Computed values

near-interface V_W in a-HfO2/1L WSe2, 3.2 Å from interface 1 on the monolayer WSe2 side, 6-fold Se-coordinated site | r2SCAN+rVV10 (remark: one site in one model; a metastable level in HSE06; the carrier is trapped on other atoms nearby; not converged with the cell's size; the same calculation in HSE06 missed its lab check) | thermodynamic charge transition level ε(-2/-3) relative to the valence band maximum of monolayer WSe2: 1.00 eV
W vacancy near the interface of h-BN on single-layer WSe2, 3.2 Å from interface 2 on the monolayer WSe2 side, 6-fold Se-coordinated site | r2SCAN+rVV10 (remark: one site in one model; includes a wider rearrangement of the stack; the carrier is trapped on other atoms nearby; not converged with the cell's size; the same calculation in HSE06 missed its lab check) | thermodynamic charge transition level ε(0/-1) relative to the valence band maximum of monolayer WSe2: 0.46 eV | thermodynamic charge transition level ε(-1/-2) relative to the valence band maximum of monolayer WSe2: 1.08 eV